MoPBr [P-6m2] by DFT (LDA) => density of states within about 0.2 eV of the Fermi energy 0.853 states/eV per atom
Ba3Al2Sn2 [Immm, no. 71] by MS2 => density of states within about 0.2 eV of the Fermi energy 0.353 states/eV per atom
Ta2NbC3 [P-6, no. 174] by DFT-PBE => density of states within about 0.2 eV of the Fermi energy 0.664 states/eV per atom
hexagonal NiSe [P63/mmc] by DFT (r2SCAN) => density of states within about 0.2 eV of the Fermi energy 0.629 states/eV per atom